Computed values

Calculations on Hf on the Ga site adjacent to a Ga vacancy defect in β-gallia (No. 12) (on the Ga site with 4 O neighbours at a mean 1.84 Å and the Ga site with 4 O neighbours at a mean 1.84 Å, net spin 2 μB at charge +2 and 1 μB at charge +1) with HISS (remark: one charge is never the lowest (negative U); the pair isn't bound at some charges; the carrier changes its orbital on the way; one vibration describes it poorly; such barriers missed their lab check, and real ones can be far lower) yield an E_b,n (classical, CC diagram, q = +2 before capture) of 0.12 eV and an electron capture barrier from Marcus theory (initial charge state +2) of 0.20 eV.
Calculations on N on the O site adjacent to N on the O site in baddeleyite-type hafnium dioxide (on the O site with 4 Hf neighbours at a mean 2.20 Å and the O site with 4 Hf neighbours at a mean 2.20 Å, net spin 1 μB at charge -1 and 0 μB at charge -2, in a metastable form at charge -2) with HISS (remark: one charge is never the lowest (negative U); the pair isn't bound at some charges; such barriers missed their lab check, and real ones can be far lower) yield an E_b,n (classical, CC diagram, q = -1 before capture) of 1.35 eV and an electron capture barrier from Marcus theory (initial charge state -1) of 1.69 eV.
With HISS, we obtain for Ag on the Hf site in ordered Hf0.5Zr0.5O2 (No. 7) (net spin 1 μB at charge 0 and 0 μB at charge -1) (remark: from an extrapolated curve; such barriers missed their lab check, and real ones can be far lower) an E_b,n (classical, CC diagram, q = 0 before capture) of 1.89 eV.
Calculations on C on the O site adjacent to an interstitial Cu atom in alpha-quartz silicon dioxide (No. 154) (net spin 1 μB at charge +2 and 2 μB at charge +1) with r2SCAN (remark: may be a broken-symmetry spin state; the spin is unsure; one vibration describes it poorly; such barriers missed their lab check, and real ones can be far lower) yield a classical barrier to hole trapping by the defect in charge state +1, from configuration-coordinate curves of 0.13 eV and an activation barrier for capture of a hole at charge +1, Marcus model of 0.12 eV.
With r2SCAN, we obtain for Si on the Al site adjacent to an interstitial H atom in sapphire (aluminium oxide) (net spin 1 μB at charge -1 and 0 μB at charge -2, in a metastable form at charge -1) (remark: it has rearranged away from the named sites; such barriers missed their lab check, and real ones can be far lower) an E_b,n (classical, CC diagram, q = -1 before capture) of 0.06 eV, an electron capture barrier from Marcus theory (initial charge state -1) of 0.06 eV and an activation barrier for capture of a hole at charge -2, Marcus model of 1.66 eV.
With HISS, we obtain for Co on the Sn site in rutile stannic oxide (No. 136) (net spin 3 μB at charge 0 and 4 μB at charge -1, in a metastable form at charge 0) (remark: from an extrapolated curve; such barriers missed their lab check, and real ones can be far lower) a classical barrier to hole trapping by the defect in charge state -1, from configuration-coordinate curves of 0.01 eV.
With r2SCAN, we obtain for Tc at a substitutional site in diamond cubic elemental silicon (net spin 2 μB at charge +1 and 1 μB at charge 0) (remark: one charge would lose its carrier to a band; from an extrapolated curve; such barriers missed their lab check, and real ones can be far lower) an E_b,n (classical, CC diagram, q = +1 before capture) of 2.27 eV.
With DD-r2SCAN, we obtain for C on the O site in monoclinic zirconium oxide (No. 14) (on the O site with 3 Zr neighbours at a mean 2.09 Å, net spin 2 μB at charge +2 and 1 μB at charge +1, in a metastable form at charge +1) (remark: one charge is never the lowest (negative U); the spin is unsure; from an extrapolated curve; such barriers missed their lab check, and real ones can be far lower) an E_b,n (classical, CC diagram, q = +2 before capture) of 0.64 eV.
With HISS, we obtain for Al on Ge's site next to N on Ge's site in diamond-cubic Ge (Fd-3m) (net spin 1 μB at charge -1 and 0 μB at charge -2) (remark: one charge is never the lowest (negative U); such barriers missed their lab check, and real ones can be far lower) an E_b,n (classical, CC diagram, q = -1 before capture) of 0.00 eV, an electron capture barrier from Marcus theory (initial charge state -1) of 0.00 eV and an activation barrier for capture of a hole at charge -2, Marcus model of 0.10 eV.
With r2SCAN, we obtain for Al on Si's site next to O on N's site in β-Si3N4 (P63/m) (on the N site with 3 Si neighbours at a mean 1.73 Å, net spin 0 μB at charge 0 and 1 μB at charge -1) (remark: one charge is never the lowest (negative U); one vibration describes it poorly; such barriers missed their lab check, and real ones can be far lower) a classical barrier to hole trapping by the defect in charge state -1, from configuration-coordinate curves of 0.57 eV.
With r2SCAN, we obtain for C on the O site in hexagonal lanthanum(III) oxide (net spin 1 μB at charge +3 and 2 μB at charge +2, in a metastable form at charge +2) (remark: one charge is never the lowest (negative U); from an extrapolated curve; such barriers missed their lab check, and real ones can be far lower) an E_b,n (classical, CC diagram, q = +3 before capture) of 0.00 eV and an electron capture barrier from Marcus theory (initial charge state +3) of 0.00 eV.
Calculations on a Ti vacancy defect in anatase titania (net spin 2 μB at charge 0 and 1 μB at charge -1, in a metastable form at charge 0) with r2SCAN (remark: one charge is never the lowest (negative U); one vibration describes it poorly; the host also self-traps holes; from an extrapolated curve; such barriers missed their lab check, and real ones can be far lower) yield a classical barrier to hole trapping by the defect in charge state -1, from configuration-coordinate curves of 0.12 eV and an activation barrier for capture of a hole at charge -1, Marcus model of 0.14 eV.
With HISS, we obtain for Al on the Si site adjacent to Ge on the Si site in 4H-carborundum (No. 186) (on the hexagonal site of Si and the hexagonal site of Si, net spin 1 μB at charge 0 and 0 μB at charge -1) (remark: the pair isn't bound at some charges; from an extrapolated curve; such barriers missed their lab check, and real ones can be far lower) a classical barrier to hole trapping by the defect in charge state -1, from configuration-coordinate curves of 0.00 eV and an activation barrier for capture of a hole at charge -1, Marcus model of 0.01 eV.
Calculations on As on the N site adjacent to the N self-interstitial in hexagonal gallium(III) nitride (net spin 1 μB at charge 0 and 0 μB at charge -1) with HSE06 (remark: the pair isn't bound at some charges; such barriers missed their lab check, and real ones can be far lower) yield an E_b,n (classical, CC diagram, q = 0 before capture) of 0.00 eV, an electron capture barrier from Marcus theory (initial charge state 0) of 0.01 eV and an activation barrier for capture of a hole at charge -1, Marcus model of 2.24 eV.
Calculations on N on the As site adjacent to an interstitial H atom in zinc-blende gallium(III) arsenide (net spin 1 μB at charge 0 and 0 μB at charge -1, in a metastable form at charge -1) with DD-r2SCAN (remark: one charge would lose its carrier to a band; from an extrapolated curve; such barriers missed their lab check, and real ones can be far lower) yield a classical barrier to hole trapping by the defect in charge state -1, from configuration-coordinate curves of 0.84 eV.
Calculations on Ga on In's site next to a vacancy of In in bixbyite In2O3 (Ia-3) (on the In site with 6 O neighbours at a mean 2.19 Å and the In site with 6 O neighbours at a mean 2.19 Å, net spin 1 μB at charge -2 and 0 μB at charge -3, in a metastable form at charge -3) with DD-r2SCAN (remark: one charge is never the lowest (negative U); the host also self-traps holes; from an extrapolated curve; such barriers missed their lab check, and real ones can be far lower) yield a classical barrier to hole trapping by the defect in charge state -3, from configuration-coordinate curves of 0.54 eV.
With HSE06, we obtain for Cu on the B site in cubic boron monoarsenide (net spin 1 μB at charge -1 and 0 μB at charge -2) (remark: such barriers missed their lab check, and real ones can be far lower) an E_b,n (classical, CC diagram, q = -1 before capture) of 1.70 eV, an electron capture barrier from Marcus theory (initial charge state -1) of 1.18 eV and an activation barrier for capture of a hole at charge -2, Marcus model of 1.77 eV.
Calculations on Si on the Ga site adjacent to a Ga vacancy defect in InGaZnO4 (indium gallium zinc oxide) (No. 10) (with its cations ordered, net spin 1 μB at charge +1 and 0 μB at charge 0) with HISS (remark: one charge is never the lowest (negative U); from an extrapolated curve; such barriers missed their lab check, and real ones can be far lower) yield a classical barrier to hole trapping by the defect in charge state 0, from configuration-coordinate curves of 0.07 eV.
Calculations on N on the Se site in 2H-tungsten(IV) selenide (No. 194) (net spin 1 μB at charge 0 and 0 μB at charge -1) with DD-r2SCAN (remark: from an extrapolated curve; such barriers missed their lab check, and real ones can be far lower) yield a classical barrier to hole trapping by the defect in charge state -1, from configuration-coordinate curves of 1.76 eV.
With DD-r2SCAN, we obtain for Au at a substitutional site in cubic diamond (carbon) (net spin 2 μB at charge -1 and 1 μB at charge -2) (remark: from an extrapolated curve; such barriers missed their lab check, and real ones can be far lower) an E_b,n (classical, CC diagram, q = -1 before capture) of 0.74 eV.
With DD-r2SCAN, we obtain for a Si vacancy defect in zircon (ZrSiO4) (net spin 1 μB at charge -3 and 0 μB at charge -4) (remark: one charge is never the lowest (negative U); such barriers missed their lab check, and real ones can be far lower) an E_b,n (classical, CC diagram, q = -3 before capture) of 0.87 eV, an electron capture barrier from Marcus theory (initial charge state -3) of 0.80 eV and an activation barrier for capture of a hole at charge -4, Marcus model of 0.49 eV.
Calculations on vanadium (V, which isn't a vacancy) on Y's site in cubic Y2O3 (Ia-3) (on the Y site with 6 O neighbours at a mean 2.28 Å, net spin 2 μB at charge 0 and 3 μB at charge -1) with r2SCAN (remark: from an extrapolated curve; such barriers missed their lab check, and real ones can be far lower) yield an E_b,n (classical, CC diagram, q = 0 before capture) of 0.00 eV.
Calculations on Si on Hf's site in HfSiO4 (I41/amd) (net spin 0 μB at charge 0 and 1 μB at charge -1) with DD-r2SCAN (remark: from an extrapolated curve; such barriers missed their lab check, and real ones can be far lower) yield an E_b,n (classical, CC diagram, q = 0 before capture) of 0.08 eV.
Calculations on Ca on the Al site adjacent to a N vacancy defect in 2H-aluminium nitride (net spin 1 μB at charge -1 and 0 μB at charge -2) with HISS (remark: a lower electronic state was found; such barriers missed their lab check, and real ones can be far lower) yield an E_b,n (classical, CC diagram, q = -1 before capture) of 0.00 eV and an electron capture barrier from Marcus theory (initial charge state -1) of 0.00 eV.
With r2SCAN, we obtain for Hg on Ti's site in tetragonal SrTiO3 (I4/mcm) (net spin 0 μB at charge +2 and 1 μB at charge +1) (remark: one charge is never the lowest (negative U); depends on the cell's size; may include a distortion of the host itself; such barriers missed their lab check, and real ones can be far lower) an E_b,n (classical, CC diagram, q = +2 before capture) of 0.08 eV, an electron capture barrier from Marcus theory (initial charge state +2) of 0.14 eV, a classical barrier to hole trapping by the defect in charge state +1, from configuration-coordinate curves of 0.02 eV and an activation barrier for capture of a hole at charge +1, Marcus model of 0.03 eV.
With HISS, we obtain for N on the O site adjacent to a Zn vacancy defect in wurtzite zinc(II) oxide (No. 186) (net spin 2 μB at charge +1 and 1 μB at charge 0, in a metastable form at charge +1) (remark: one charge is never the lowest (negative U); from an extrapolated curve; such barriers missed their lab check, and real ones can be far lower) an E_b,n (classical, CC diagram, q = +1 before capture) of 0.06 eV, an electron capture barrier from Marcus theory (initial charge state +1) of 0.05 eV and an activation barrier for capture of a hole at charge 0, Marcus model of 0.11 eV.